CaCo2As2 (space group P4/nmm) by PBEsol+DMFT => calculated band gap 0.0 eV